Simulation summary

Calculations on MoOCl3* dissociation to MoCl3* + O* on H/Mo(110) with 10.7 H atoms/nm² (1.12 nm² of surface per periodic cell) with harmonic transition-state theory on optB88-vdW//rev-vdW-DF2 (remark: the same calculation in rev-vdW-DF2 missed its lab check on clean surfaces' barriers; may be too fast, as any rise to the separated fragments isn't counted) yield a log10 of the reaction probability per collision from the gas (300 °C, if the layer doesn't block it) of 0.0.
With harmonic transition-state theory on RPBE//rev-vdW-DF2, we obtain for the reaction Ru(dmpd)2* → Ru(CH3C(CH)CHC(CH2)CH3)(dmpd)* + H* on Ru(10-15) precovered with 5.9 O per nm² (1.69 nm² cell, dmpd: 2,4-dimethylpentadienyl) (remark: the layer rearranges into a higher form than its reference, and a lower one may exist; the search may have missed a lower arrangement of the layer; may be too fast, as any rise to the separated fragments isn't counted) a log10 of the reaction probability per collision from the gas (300 °C, if the layer doesn't block it) of -19.6.
Calculations on the reaction Ir(MeCp)(chd)* → Ir(chd)* + (MeCp)* on Ir(211) precovered with 7.7 CO per nm² (1.82 nm² cell, chd: 1,3-cyclohexadiene) with harmonic transition-state theory on RPBE//rev-vdW-DF2 (remark: any barrier to entering the layer is left out; may be too fast, as any rise to the separated fragments isn't counted) yield a log10 of the reaction probability per collision from the gas (300 °C, if the layer doesn't block it) of -40.5.
With harmonic transition-state theory on rev-vdW-DF2, we obtain for the reaction Si3H8* → SiH3SiH2SiH2* + H* on Si-terminated NiSi2(111) precovered with 7.8 CO per nm² (1.15 nm² cell) (remark: this method missed its lab check on clean surfaces' barriers; the layer has a lower arrangement that the search missed; the surface itself rearranges; counts from the reactant's rearranged layer; the top may be too high, as its layer is in a higher form than the reactant's; the layer is metastable; any barrier to entering the layer is left out) a log10 of the reaction probability per collision from the gas (300 °C, if the layer doesn't block it) of -6.8.
With harmonic transition-state theory on RPBE//rev-vdW-DF2, we obtain for the reaction Si2Cl6* → 2 SiCl3* on Si-terminated CoSi2(111) precovered with 1.3 iPr-amd per nm² (1.49 nm² cell, iPr-amd: N,N'-diisopropylacetamidinate) (remark: only an estimate, as no saddle converged; may be too fast, as any rise to the separated fragments isn't counted) a log10 of the reaction probability per collision from the gas (300 °C, if the layer doesn't block it) of -36.9.
With harmonic transition-state theory on RPBE//rev-vdW-DF2, we obtain for the reaction MoH2Cp2* → MoHCp2* + H* on Si-terminated tetragonal MoSi2(112) precovered with 3.0 (Cp) per nm² (1.65 nm² of surface per periodic cell) (remark: the search may have missed a lower arrangement of the layer; any barrier to entering the layer is left out; may be too fast, as any rise to the separated fragments isn't counted) a log10 of the reaction probability per collision from the gas (300 °C, if the layer doesn't block it) of -25.1.
Calculations on the reaction ScCp3* → Sc(cyclo[CCHCHCHCH])Cp2* + H* on Sc/Si-terminated ScSi(010) (axes c < a < b) with harmonic transition-state theory on optB88-vdW//rev-vdW-DF2 (remark: the same calculation in rev-vdW-DF2 missed its lab check on barriers) yield a log10 of the reaction probability per collision from the gas (300 °C) of 0.0.
With harmonic transition-state theory on r2SCAN+rVV10//rev-vdW-DF2, we obtain for cleavage of SiH2I2* into SiHI2* + H* on a TaSi2(10-12) slab terminated by Si and pre-covered by 3.9 N(CH3)2 per nm² (1.53 nm² of surface per periodic cell) (remark: the same calculation in rev-vdW-DF2 missed its lab check on clean surfaces' barriers; the layer rearranges into a higher form than its reference, and a lower one may exist; the barrier may be far too high, as the top wasn't joined to the reactant; any barrier to entering the layer is left out; no saddle, as the path falls straight to the products) a log10 of the reaction probability per collision from the gas (300 °C, if the layer doesn't block it) of -5.5.
With harmonic transition-state theory on RPBE//rev-vdW-DF2, we obtain for the reaction SiH3CH3* → CH3* + SiH3* on Ru/Si-terminated CsCl-type RuSi(110) precovered with 14.4 Si per nm² (0.97 nm² cell) a log10 of the reaction probability per collision from the gas (300 °C) of -24.0.
With harmonic transition-state theory on rev-vdW-DF2, we obtain for the reaction Rh(C2H4)2(acac)* → Rh(CH3C(O)CHC(CH2)O)(C2H4)2* + H* on Rh(211) precovered with 5.6 Al per nm² (1.78 nm² cell, acac: acetylacetonate) (remark: this method missed its lab check on clean surfaces' barriers; may be too fast, as any rise to the separated fragments isn't counted) a log10 of the reaction probability per collision from the gas (300 °C) of 0.0.
With harmonic transition-state theory on rev-vdW-DF2, we obtain for the reaction Al(CH3CH(CH2)CH3)3* → Al(CH3CH(CH2)CH3)2* + CH3CH(CH2)CH3* on Al-terminated RuAl(100) precovered with 1.9 Me-amd per nm² (1.61 nm² cell, Me-amd: N,N'-dimethylacetamidinate) (remark: this method missed its lab check on clean surfaces' barriers; the barrier may be far too high, as the path may not begin at the reactant's lowest pose; the saddle has no imaginary mode on a rigid slab; any barrier to entering the layer is left out; may be too fast, as any rise to the separated fragments isn't counted) a log10 of the reaction probability per collision from the gas (300 °C, if the layer doesn't block it) of -1.7.
Calculations on the reaction Rh(CH2CHCH2)(CO)2* → Rh(CH2CHCH)(CO)2* + H* on Si-terminated MnP-type RhSi(011) (axes b < a < c) precovered with 3.8 CH2CHCH2 per nm² (1.58 nm² of surface per periodic cell) with harmonic transition-state theory on RPBE//rev-vdW-DF2 (remark: the layer has a lower arrangement that the search missed; the barrier may be far too high, as the path may not begin at the reactant's lowest pose; the barrier may be too low, as DFT didn't follow the whole path; any barrier to entering the layer is left out; may be too fast, as any rise to the separated fragments isn't counted) yield a log10 of the reaction probability per collision from the gas (300 °C, if the layer doesn't block it) of -24.6.
Calculations on the reaction Al(CH3)3* → Al(CH3)2* + CH3* on Al/Ni-terminated NiAl(110) precovered with 3.0 (EtCp) per nm² (1.64 nm² cell) with harmonic transition-state theory on RPBE//rev-vdW-DF2 (remark: the saddle has no imaginary mode on a rigid slab; the layer rearranges into a higher form than its reference, and a lower one may exist; any barrier to entering the layer is left out) yield a log10 of the reaction probability per collision from the gas (300 °C, if the layer doesn't block it) of -13.6.
Calculations on the HBr* to Br* + H* step over Si-terminated tetragonal WSi2(112) pre-covered by Br at 6.4 per nm² (1.24 nm² of surface per periodic cell) with harmonic transition-state theory on r2SCAN+rVV10//rev-vdW-DF2 (remark: the same calculation in rev-vdW-DF2 missed its lab check on clean surfaces' barriers; the layer has a lower arrangement that the search missed; the surface itself rearranges) yield a log10 of the reaction probability per collision from the gas (300 °C, if the layer doesn't block it) of -4.0.
Calculations on MoO2Cl2(a) → MoO2Cl(a) + Cl(a) on Si-terminated Mo3Si(110) predosed to a coverage of 11.8 O atoms/nm² (1.35 nm² of surface per periodic cell) with harmonic transition-state theory on RPBE//rev-vdW-DF2 (remark: the layer has a lower arrangement that the search missed; the surface itself rearranges; the layer rearranges into a higher form than its reference, and a lower one may exist; any barrier to entering the layer is left out) yield a log10 of the reaction probability per collision from the gas (300 °C, if the layer doesn't block it) of -18.9.